DFT results

Compound  Case  Functional  Remark  Infrared intensity per cell for polarization perpendicular to the surface [km/mol]
alpha-cristobalite SiO2 (101) surface carrying 4.9 × 10¹⁴ single silanols/cm²  band of the bend of OH bonded to Mg and Si (the higher in wavenumber of 2 such; one mode per cell) at the reacting site after the step Mg-O-H* + HfCl4 → Mg-O-HfCl3* + HCl (earlier: MgCp2 binds at O-H and loses Cp as CpH, then H2O replaces the grafted group's Cp with OH, releasing CpH), cell area 1.6 nm²  r2SCAN+rVV10  not checked against measurements; the product may have lower forms  2.9